Au3 Zr1 (Pmmn, orthorhombic), (100) slab, 9.6 Å film by HSE06 hybrid DFT -> workfunction 4.64 eV
As2 Au1 Ti6 (P31m, trigonal), V<sub>As</sub><sup>0</sup> defect, 27-atom cell, from the pure elements by PET-OMat-S (machine-learned potential) -> ΔE<sub>f</sub> 3.81 eV
Cd1 Sb1 Tl3 (P2<sub>1</sub>/m, monoclinic) by DFT (PBEsol) -> formation energy 0.05 eV atom⁻¹
Al1 As1 Ga4 Sb4 (Cm, monoclinic) by HSE12s -> calculated largest energy gap near the Fermi level 0.949 eV, calculated occupied-unoccupied gap 0.949 eV
D022 TaPd3 (I4/mmm) by SOGGA -> D(E) averaged from about 0.4 eV below to about 0.4 eV above E<sub>F</sub> 0.393 states/eV per atom
Be2 S3 Se2 Zn3 (R3m, rhombohedral), V<sub>Se</sub><sup>0</sup> defect (next to 4 Zn), 70-atom cell by HSE06 hybrid DFT -> calculated largest energy gap near the Fermi level 3.489 eV, calculated occupied-unoccupied gap 3.489 eV
F8 Mg1 Sr1 Zn2 (Cmmm, orthorhombic), (010) slab, 10.6 Å film by r2SCAN+D3(BJ) -> valence band maximum below the vacuum level 7.63 eV
Ga2Al3As5 (Cm), (010) surface, 8.0 Å film by DFT (PBEsol) -> valence band maximum below the vacuum level 5.23 eV
Be2ZnSe3 (Cc), S substituting for Se (site 1 of 3), 1 in 18 by HSE12 -> calculated largest energy gap near the Fermi level 3.870 eV, calculated occupied-unoccupied gap 3.870 eV
SnGeSiO6 (P312), neutral O interstitial, 27-atom cell, from the pure elements by DFT-LDA (remark: doubtful: it includes the strain energy of another functional's geometry) -> ΔE<sub>f</sub> 3.14 eV
Ba2SrV2O8 (R-3m) by MS0 (remark: doubtful: it includes the strain energy of another functional's geometry) -> mixing energy relative to Ba<sub>3</sub>V<sub>2</sub>O<sub>8</sub> and Sr<sub>3</sub>V<sub>2</sub>O<sub>8</sub> in the R-3m structure 13.76 meV/atom
Mo2S3Te (P2/m), sheet, 1 layer by N12-SX (remark: doubtful) -> valence band maximum below the vacuum level 6.36 eV
ScFeIrRh (F-43m) by BLYP -> net spin moment 1.08 μ_B/atom
In5 P1 S3 Sb2 (Pmm2, orthorhombic) by r2SCAN meta-GGA -> CBM effective mass 0.12 m_0
Co1 Ga4 Rh3 (P4/mmm, tetragonal) by r2SCAN meta-GGA -> net spin moment 0.13 μ_B/atom
Y3Te2S2 (C2/m), (001) surface, 7.2 Å film by DFT (PBEsol) -> D(E) averaged from about 0.2 eV below to about 0.2 eV above E<sub>F</sub> 0.346 states/eV per atom
Al3 As3 In4 P4 (Cm, monoclinic), Ge<sub>P</sub> defect (site 3 of 4), 1 in 12 by PET-OMat-S (machine-learned potential) -> substitution energy E<sub>sub</sub> 1.60 eV
Bi1 Mn1 O5 V1 (P-1, triclinic), W<sub>V</sub> defect, 1 in 4 by r2SCAN+rVV10 -> net magnetic moment of the simulation cell (spin only) 1 Bohr magnetons, maximum atom-resolved spin moment 4.258 Bohr magnetons
Ca1 Cl1 In1 O2 (C2/m, monoclinic), (100) slab, 16.2 Å film by HISS -> valence band maximum below the vacuum level 7.74 eV
La8 P4 S2 Se1 (C2/m, monoclinic) by r2SCAN meta-GGA -> calculated E<sub>g</sub> 0.00 eV
Ge2 S6 Te1 (C2/m, monoclinic) by HSE06 hybrid DFT (remark: doubtful: it includes the strain energy of another functional's geometry) -> formation energy -0.04 eV atom⁻¹
LaScTiIr2 (I-4m2), Lu substituting for Sc, 1 in 5 by r2SCAN meta-GGA -> D(E) averaged from about 0.4 eV below to about 0.4 eV above E<sub>F</sub> 0.864 states/eV per atom
Al10 Cu2 Mo3 W1 (Cmmm, orthorhombic), Cu<sub>Mo</sub><sup>0</sup> defect (next to 12 Al), 32-atom cell, from the pure elements by MACE-MPA-0 (machine-learned potential) -> ΔE<sub>f</sub> 1.08 eV
Nb1 Pt9 Zr2 (P4/mmm, tetragonal), C<sub>i</sub><sup>0</sup> defect, 24-atom cell, from the pure elements by PET-MAD-S 1.6 (machine-learned potential) -> ΔE<sub>f</sub> 2.04 eV